Relaxed structures from a DFT study of these cases, among others:
- the reaction OH(surface) + HBr(g) → Br(surface) + H2O(g) on hydroxylated monoclinic ZrO2(001), with 7.5 bridging OH per nm², after replacing 0.9 OH per nm² by Br
- the reaction OH(surface) + 1/2 Br2(g) → Br(surface) + 1/2 O2(g) + 1/2 H2(g) on hydroxylated monoclinic ZrO2(001), with 7.5 bridging OH per nm², after replacing 0.9 OH per nm² by Br
- the reaction OH(surface) + HBr(g) → Br(surface) + H2O(g) on hydroxylated monoclinic ZrO2(001), with 7.5 bridging OH per nm², after replacing 1.9 OH per nm² by Br
- the reaction OH(surface) + 1/2 Br2(g) → Br(surface) + 1/2 O2(g) + 1/2 H2(g) on hydroxylated monoclinic ZrO2(001), with 7.5 bridging OH per nm², after replacing 1.9 OH per nm² by Br
- the reaction OH(surface) + HBr(g) → Br(surface) + H2O(g) on hydroxylated monoclinic ZrO2(001), with 7.5 bridging OH per nm², after replacing 3.7 OH per nm² by Br
- the reaction OH(surface) + 1/2 Br2(g) → Br(surface) + 1/2 O2(g) + 1/2 H2(g) on hydroxylated monoclinic ZrO2(001), with 7.5 bridging OH per nm², after replacing 3.7 OH per nm² by Br
- the reaction OH(surface) + HBr(g) → Br(surface) + H2O(g) on hydroxylated monoclinic ZrO2(001), with 7.5 bridging OH per nm², after replacing 5.6 OH per nm² by Br
- the reaction OH(surface) + 1/2 Br2(g) → Br(surface) + 1/2 O2(g) + 1/2 H2(g) on hydroxylated monoclinic ZrO2(001), with 7.5 bridging OH per nm², after replacing 5.6 OH per nm² by Br

They can include metastable forms and reference structures, such as a clean host or a free molecule. Learned potentials proposed many of the starting structures, and made any amorphous part.

The surface at one coverage (BrH15O71Zr32), relaxed in r2SCAN+rVV10 with the first 36 atoms held:
119
Lattice="10.2553 0 0 0 10.4642 0 0 0 31" pbc="T T F"
H 3.344 1.965 2.001
H 8.471 1.965 2.001
H 3.344 7.197 2
H 8.47 7.197 2.002
O 3.894 1.322 2.456
O 9.021 1.323 2.457
O 3.893 6.554 2.456
O 9.021 6.554 2.457
H 0.603 0.282 2.557
H 5.73 0.278 2.562
H 0.602 5.511 2.561
H 5.73 5.51 2.561
O 4.349 3.903 2.783
O 9.478 3.904 2.783
O 4.349 9.136 2.783
O 9.477 9.136 2.783
O 1.222 0.825 3.076
O 6.349 0.824 3.077
O 1.222 6.057 3.077
O 6.349 6.056 3.077
Zr 3.026 5.014 3.702
Zr 8.153 5.014 3.702
Zr 3.026 10.246 3.702
Zr 8.154 10.246 3.702
Zr 5.121 2.435 3.93
Zr 10.249 2.435 3.93
Zr 5.122 7.667 3.93
Zr 10.249 7.667 3.93
O 1.74 3.493 4.247
O 6.868 3.492 4.246
O 1.74 8.725 4.247
O 6.868 8.724 4.247
O 3.649 1.244 5.036
O 8.777 1.244 5.037
O 3.649 6.476 5.036
O 8.777 6.476 5.036
O 9.198 3.925 5.336
O 4.07 9.156 5.335
O 9.196 9.155 5.336
O 4.064 3.924 5.351
O 0.858 1.644 5.847
O 5.988 1.643 5.843
O 0.859 6.874 5.847
O 5.984 6.874 5.853
Zr 2.491 2.801 6.249
Zr 7.622 2.803 6.238
Zr 2.498 8.031 6.239
Zr 7.625 8.029 6.241
Zr 4.758 0.225 6.669
Zr 9.886 0.22 6.671
Zr 4.756 5.457 6.682
Zr 9.893 5.452 6.675
O 1.325 4.292 6.999
O 6.444 4.291 6.989
O 1.318 9.521 6.984
O 6.444 9.519 6.986
O 3.191 1.343 7.625
O 8.317 1.341 7.624
O 3.191 6.576 7.627
O 8.323 6.569 7.632
O 8.791 3.881 7.913
O 3.662 9.118 7.914
O 8.788 9.11 7.92
O 3.657 3.89 7.969
O 0.399 0.919 8.563
O 5.527 0.923 8.561
O 0.406 6.147 8.573
O 5.53 6.157 8.58
Zr 2.093 4.992 8.908
Zr 7.222 4.99 8.88
Zr 2.094 10.23 8.87
Zr 7.221 10.223 8.872
Zr 4.356 2.413 9.324
Zr 9.471 2.424 9.292
Zr 9.477 7.649 9.311
Zr 4.353 7.671 9.299
O 0.905 3.523 9.672
O 6.024 3.528 9.659
O 0.884 8.778 9.671
O 6.014 8.791 9.681
O 2.772 1.299 10.214
O 7.903 1.287 10.214
O 2.798 6.526 10.214
O 7.895 6.521 10.23
O 8.364 3.972 10.491
O 3.216 9.223 10.495
O 8.346 9.203 10.506
O 3.211 3.972 10.636
O 5.088 1.748 11.317
O 10.197 1.764 11.303
O 10.214 6.985 11.313
O 5.066 7.055 11.339
Zr 1.683 2.735 11.617
Zr 6.865 2.77 11.594
Zr 1.717 8.022 11.604
Zr 6.865 8.024 11.625
Zr 3.808 0.213 11.859
Zr 8.934 0.21 11.858
Zr 8.934 5.45 11.86
Zr 3.861 5.505 11.867
O 5.76 4.511 12.236
O 0.541 4.429 12.404
O 0.505 9.658 12.411
O 5.648 9.662 12.428
O 2.375 1.237 12.733
O 7.622 1.328 12.785
O 2.455 6.554 12.758
O 7.651 6.594 12.801
H 6.283 4.939 12.934
H 1.148 5.048 12.857
H 6.253 10.226 12.942
H 1.135 10.261 12.858
O 8.092 3.893 13.078
O 2.967 9.115 13.07
O 8.086 9.148 13.095
H 8.594 3.261 13.6
H 3.486 8.474 13.561
H 8.613 8.493 13.562
Br 3.235 3.833 13.926

The surface at one coverage (Br2H14O70Zr32), relaxed in r2SCAN+rVV10 with the first 36 atoms held:
118
Lattice="10.2553 0 0 0 10.4642 0 0 0 31" pbc="T T F"
H 3.344 1.965 2.001
H 8.471 1.965 2.001
H 3.344 7.197 2
H 8.47 7.197 2.002
O 3.894 1.322 2.456
O 9.021 1.323 2.457
O 3.893 6.554 2.456
O 9.021 6.554 2.457
H 0.603 0.282 2.557
H 5.73 0.278 2.562
H 0.602 5.511 2.561
H 5.73 5.51 2.561
O 4.349 3.903 2.783
O 9.478 3.904 2.783
O 4.349 9.136 2.783
O 9.477 9.136 2.783
O 1.222 0.825 3.076
O 6.349 0.824 3.077
O 1.222 6.057 3.077
O 6.349 6.056 3.077
Zr 3.026 5.014 3.702
Zr 8.153 5.014 3.702
Zr 3.026 10.246 3.702
Zr 8.154 10.246 3.702
Zr 5.121 2.435 3.93
Zr 10.249 2.435 3.93
Zr 5.122 7.667 3.93
Zr 10.249 7.667 3.93
O 1.74 3.493 4.247
O 6.868 3.492 4.246
O 1.74 8.725 4.247
O 6.868 8.724 4.247
O 3.649 1.244 5.036
O 8.777 1.244 5.037
O 3.649 6.476 5.036
O 8.777 6.476 5.036
O 4.067 3.918 5.347
O 9.194 3.923 5.336
O 9.195 9.148 5.339
O 4.068 9.157 5.352
O 0.866 1.64 5.837
O 5.99 1.638 5.833
O 0.861 6.876 5.84
O 5.997 6.862 5.83
Zr 2.495 2.799 6.248
Zr 7.613 2.809 6.233
Zr 2.493 8.033 6.241
Zr 7.615 8.04 6.246
Zr 4.762 0.236 6.685
Zr 9.906 0.211 6.661
Zr 4.761 5.457 6.671
Zr 9.889 5.456 6.668
O 1.329 4.302 6.973
O 6.423 4.265 7.016
O 1.332 9.518 6.99
O 6.447 9.529 6.991
O 8.321 1.339 7.623
O 3.194 1.355 7.649
O 3.205 6.587 7.618
O 8.323 6.578 7.634
O 8.767 3.889 7.912
O 8.799 9.119 7.938
O 3.654 3.9 7.968
O 3.668 9.149 7.973
O 0.411 0.907 8.528
O 5.564 0.973 8.547
O 5.566 6.2 8.515
O 0.409 6.148 8.551
Zr 2.087 4.991 8.882
Zr 7.234 5.028 8.888
Zr 2.077 10.206 8.928
Zr 7.249 10.248 8.896
Zr 4.323 2.397 9.336
Zr 9.412 2.37 9.255
Zr 9.481 7.646 9.316
Zr 4.378 7.663 9.279
O 0.855 3.525 9.603
O 6.084 8.766 9.641
O 0.951 8.7 9.666
O 5.925 3.679 9.764
O 2.835 6.502 10.179
O 2.796 1.21 10.267
O 7.907 1.27 10.255
O 7.965 6.51 10.256
O 8.332 3.959 10.499
O 3.15 3.925 10.633
O 8.422 9.218 10.557
O 3.272 9.126 10.653
O 10.241 1.624 11.114
O 5.116 1.709 11.223
O 5.207 6.932 11.201
O 0.029 6.889 11.289
Zr 1.521 2.833 11.525
Zr 1.766 7.857 11.611
Zr 6.855 8.121 11.588
Zr 6.686 2.973 11.668
Zr 4.007 5.454 11.786
Zr 3.979 0.176 11.872
Zr 8.987 0.251 11.936
Zr 9.101 5.301 11.855
O 0.608 9.554 12.236
O 5.674 9.644 12.199
O 0.538 4.307 12.309
O 5.465 4.293 12.516
H 6.644 0.514 12.766
O 7.309 1.248 12.805
O 2.665 6.471 12.764
O 2.812 1.768 12.864
O 7.573 6.45 12.86
O 8.176 9.068 13.038
O 8.136 3.82 13.07
H 0.896 9.848 13.118
H 6.954 5.804 13.237
H 8.647 3.206 13.625
H 2.421 1.566 13.727
H 8.031 9.032 13.987
Br 3.093 9.284 14.026
Br 10.089 1.343 14.282

The surface at one coverage (Br4H12O68Zr32), relaxed in r2SCAN+rVV10 with the first 36 atoms held:
116
Lattice="10.2553 0 0 0 10.4642 0 0 0 31" pbc="T T F"
H 3.344 1.965 2.001
H 8.471 1.965 2.001
H 3.344 7.197 2
H 8.47 7.197 2.002
O 3.894 1.322 2.456
O 9.021 1.323 2.457
O 3.893 6.554 2.456
O 9.021 6.554 2.457
H 0.603 0.282 2.557
H 5.73 0.278 2.562
H 0.602 5.511 2.561
H 5.73 5.51 2.561
O 4.349 3.903 2.783
O 9.478 3.904 2.783
O 4.349 9.136 2.783
O 9.477 9.136 2.783
O 1.222 0.825 3.076
O 6.349 0.824 3.077
O 1.222 6.057 3.077
O 6.349 6.056 3.077
Zr 3.026 5.014 3.702
Zr 8.153 5.014 3.702
Zr 3.026 10.246 3.702
Zr 8.154 10.246 3.702
Zr 5.121 2.435 3.93
Zr 10.249 2.435 3.93
Zr 5.122 7.667 3.93
Zr 10.249 7.667 3.93
O 1.74 3.493 4.247
O 6.868 3.492 4.246
O 1.74 8.725 4.247
O 6.868 8.724 4.247
O 3.649 1.244 5.036
O 8.777 1.244 5.037
O 3.649 6.476 5.036
O 8.777 6.476 5.036
O 4.069 3.923 5.341
O 9.202 3.924 5.326
O 9.199 9.148 5.342
O 4.072 9.156 5.341
O 0.859 1.647 5.839
O 0.857 6.882 5.839
O 5.971 1.676 5.868
O 5.97 6.909 5.873
Zr 2.494 2.802 6.24
Zr 7.623 2.818 6.234
Zr 2.489 8.04 6.232
Zr 7.618 8.047 6.256
Zr 4.778 0.214 6.672
Zr 9.9 0.211 6.662
Zr 4.764 5.447 6.671
Zr 9.889 5.456 6.667
O 6.479 4.343 6.944
O 6.502 9.584 6.948
O 1.329 4.309 6.961
O 1.335 9.536 6.966
O 3.209 1.348 7.626
O 8.318 1.341 7.637
O 3.185 6.582 7.626
O 8.307 6.582 7.666
O 3.66 3.892 7.944
O 8.795 3.887 7.891
O 3.654 9.124 7.939
O 8.804 9.122 7.965
O 0.425 0.918 8.517
O 0.399 6.149 8.541
O 5.522 0.856 8.593
O 5.499 6.098 8.592
Zr 2.089 4.997 8.885
Zr 7.234 5.005 8.885
Zr 2.106 10.246 8.891
Zr 7.27 10.265 8.908
Zr 9.457 2.396 9.247
Zr 4.353 2.392 9.287
Zr 4.285 7.613 9.265
Zr 9.453 7.617 9.339
O 6.119 3.425 9.526
O 6.07 8.693 9.506
O 0.935 3.493 9.609
O 0.913 8.748 9.63
O 2.838 1.24 10.221
O 2.801 6.453 10.227
O 7.958 1.287 10.265
O 7.903 6.477 10.331
O 8.427 3.957 10.466
O 3.242 3.92 10.594
O 3.237 9.169 10.603
O 8.372 9.211 10.638
O 0.063 1.647 11.128
O 0.038 6.86 11.189
O 5.048 7.027 11.223
O 5.096 1.798 11.273
Zr 6.7 8.127 11.414
Zr 6.816 2.903 11.547
Zr 1.664 2.844 11.565
Zr 1.599 8.095 11.577
Zr 4.05 0.162 11.836
Zr 4.016 5.386 11.815
Zr 9.196 0.27 11.949
Zr 9.137 5.291 11.865
O 5.788 4.534 11.974
O 5.779 9.657 12.127
O 0.523 4.305 12.224
O 0.402 9.439 12.297
O 2.489 1.284 12.725
O 7.471 1.249 12.792
O 2.499 6.582 12.775
O 8.126 3.873 13.076
H 2.123 1.074 13.598
H 8.702 3.291 13.604
Br 8.029 7.195 13.605
H 7.532 1.36 13.749
H 2.441 6.557 13.736
Br 3.31 3.915 13.935
Br 3.301 9.207 14.001
Br 9.986 1.277 14.402

The surface at one coverage (Br6H10O66Zr32), relaxed in r2SCAN+rVV10 with the first 36 atoms held:
114
Lattice="10.2553 0 0 0 10.4642 0 0 0 31" pbc="T T F"
H 3.344 1.965 2.001
H 8.471 1.965 2.001
H 3.344 7.197 2
H 8.47 7.197 2.002
O 3.894 1.322 2.456
O 9.021 1.323 2.457
O 3.893 6.554 2.456
O 9.021 6.554 2.457
H 0.603 0.282 2.557
H 5.73 0.278 2.562
H 0.602 5.511 2.561
H 5.73 5.51 2.561
O 4.349 3.903 2.783
O 9.478 3.904 2.783
O 4.349 9.136 2.783
O 9.477 9.136 2.783
O 1.222 0.825 3.076
O 6.349 0.824 3.077
O 1.222 6.057 3.077
O 6.349 6.056 3.077
Zr 3.026 5.014 3.702
Zr 8.153 5.014 3.702
Zr 3.026 10.246 3.702
Zr 8.154 10.246 3.702
Zr 5.121 2.435 3.93
Zr 10.249 2.435 3.93
Zr 5.122 7.667 3.93
Zr 10.249 7.667 3.93
O 1.74 3.493 4.247
O 6.868 3.492 4.246
O 1.74 8.725 4.247
O 6.868 8.724 4.247
O 3.649 1.244 5.036
O 8.777 1.244 5.037
O 3.649 6.476 5.036
O 8.777 6.476 5.036
O 4.079 3.921 5.331
O 9.206 3.921 5.331
O 4.073 9.156 5.334
O 9.2 9.156 5.334
O 0.84 1.68 5.874
O 5.969 1.677 5.872
O 0.838 6.919 5.869
O 5.967 6.916 5.866
Zr 2.493 2.818 6.24
Zr 7.62 2.817 6.239
Zr 2.495 8.044 6.238
Zr 7.623 8.043 6.237
Zr 4.766 0.213 6.67
Zr 9.894 0.213 6.67
Zr 4.779 5.44 6.661
Zr 9.907 5.44 6.662
O 1.387 4.376 6.91
O 6.513 4.373 6.912
O 1.357 9.574 6.942
O 6.482 9.57 6.944
O 3.198 6.577 7.635
O 8.326 6.578 7.634
O 3.179 1.348 7.655
O 8.308 1.349 7.654
O 3.677 3.887 7.916
O 8.804 3.887 7.917
O 3.665 9.118 7.929
O 8.792 9.117 7.928
O 0.37 0.841 8.577
O 5.501 0.848 8.57
O 0.383 6.076 8.586
O 5.514 6.083 8.582
Zr 2.14 5.034 8.881
Zr 7.267 5.034 8.881
Zr 2.096 10.218 8.898
Zr 7.224 10.219 8.895
Zr 4.305 2.384 9.266
Zr 9.434 2.386 9.265
Zr 4.334 7.62 9.271
Zr 9.462 7.62 9.27
O 0.986 3.412 9.43
O 6.108 3.417 9.435
O 0.997 8.632 9.528
O 6.116 8.645 9.539
O 2.803 6.51 10.244
O 7.931 6.51 10.242
O 2.797 1.214 10.306
O 7.925 1.214 10.302
O 3.274 3.969 10.572
O 8.399 3.969 10.573
O 3.289 9.163 10.571
O 8.413 9.163 10.567
O 0.005 1.709 11.145
O 5.139 1.693 11.142
O 5.087 7.005 11.233
O 10.21 7.012 11.237
Zr 1.616 2.865 11.368
Zr 6.742 2.863 11.369
Zr 1.691 8.044 11.526
Zr 6.818 8.046 11.53
Zr 4.078 0.12 11.846
Zr 9.208 0.124 11.837
Zr 9.212 5.454 11.949
O 0.606 4.343 12.016
O 5.724 4.33 12.028
Zr 4.086 5.455 11.953
O 0.643 9.692 11.987
O 5.761 9.676 12.026
O 2.315 6.416 12.718
O 7.44 6.413 12.712
Br 3.058 2.214 13.527
Br 8.171 2.196 13.53
H 2.161 6.366 13.672
H 7.281 6.356 13.666
Br 3.044 9.169 13.837
Br 8.223 9.154 13.832
Br 9.706 5.638 14.525
Br 4.601 5.671 14.525

The surface at one coverage (Br8H8O64Zr32), relaxed in r2SCAN+rVV10 with the first 36 atoms held:
112
Lattice="10.2553 0 0 0 10.4642 0 0 0 31" pbc="T T F"
H 3.344 1.965 2.001
H 8.471 1.965 2.001
H 3.344 7.197 2
H 8.47 7.197 2.002
O 3.894 1.322 2.456
O 9.021 1.323 2.457
O 3.893 6.554 2.456
O 9.021 6.554 2.457
H 0.603 0.282 2.557
H 5.73 0.278 2.562
H 0.602 5.511 2.561
H 5.73 5.51 2.561
O 4.349 3.903 2.783
O 9.478 3.904 2.783
O 4.349 9.136 2.783
O 9.477 9.136 2.783
O 1.222 0.825 3.076
O 6.349 0.824 3.077
O 1.222 6.057 3.077
O 6.349 6.056 3.077
Zr 3.026 5.014 3.702
Zr 8.153 5.014 3.702
Zr 3.026 10.246 3.702
Zr 8.154 10.246 3.702
Zr 5.121 2.435 3.93
Zr 10.249 2.435 3.93
Zr 5.122 7.667 3.93
Zr 10.249 7.667 3.93
O 1.74 3.493 4.247
O 6.868 3.492 4.246
O 1.74 8.725 4.247
O 6.868 8.724 4.247
O 3.649 1.244 5.036
O 8.777 1.244 5.037
O 3.649 6.476 5.036
O 8.777 6.476 5.036
O 4.087 3.923 5.311
O 9.213 3.924 5.305
O 4.086 9.156 5.305
O 9.214 9.155 5.311
O 0.803 1.758 5.944
O 5.926 1.763 5.947
O 0.798 6.995 5.947
O 5.93 6.99 5.944
Zr 2.502 2.827 6.264
Zr 7.625 2.828 6.252
Zr 2.498 8.06 6.252
Zr 7.629 8.059 6.264
Zr 4.785 0.18 6.637
Zr 9.913 0.185 6.641
Zr 4.785 5.417 6.64
Zr 9.913 5.412 6.637
O 1.468 4.476 6.862
O 6.577 4.456 6.875
O 1.449 9.688 6.875
O 6.596 9.708 6.862
O 8.353 1.34 7.65
O 3.253 1.35 7.642
O 3.226 6.572 7.649
O 8.381 6.582 7.642
O 8.863 3.881 7.839
O 3.736 9.113 7.839
O 3.739 3.891 7.861
O 8.866 9.123 7.861
O 0.334 0.691 8.65
O 5.466 0.667 8.657
O 0.339 5.899 8.657
O 5.461 5.922 8.65
Zr 2.145 5.028 8.907
Zr 7.266 5.005 8.911
Zr 2.139 10.237 8.91
Zr 7.272 10.26 8.907
Zr 4.518 2.436 9.128
Zr 9.564 2.422 9.134
O 1.284 3.129 9.143
Zr 4.437 7.654 9.134
Zr 9.645 7.668 9.127
O 6.411 8.36 9.142
O 6.466 3.103 9.178
O 1.339 8.335 9.177
O 3.047 1.282 10.258
O 8.14 1.265 10.302
O 3.012 6.496 10.302
O 8.174 6.515 10.258
O 8.679 3.945 10.431
O 3.552 9.177 10.432
O 3.558 3.944 10.452
O 8.685 9.176 10.451
O 6.325 4.754 10.988
O 1.197 9.986 10.987
O 1.086 4.687 11.113
O 6.214 9.92 11.109
O 0.093 1.951 11.193
O 5.3 1.972 11.165
Zr 1.856 2.829 11.194
O 0.172 7.204 11.165
O 5.221 7.183 11.193
Zr 6.984 8.061 11.194
Zr 7.04 2.859 11.361
Zr 1.912 8.091 11.36
Zr 9.646 0.131 11.584
Zr 4.44 0.192 11.573
Zr 4.519 5.364 11.584
Zr 9.567 5.424 11.573
Br 7.818 0.989 13.415
Br 2.79 1.866 13.431
Br 2.691 6.224 13.415
Br 7.919 7.1 13.431
Br 5.62 3.991 13.676
Br 9.451 4.016 13.715
Br 0.496 9.224 13.675
Br 4.334 9.252 13.717
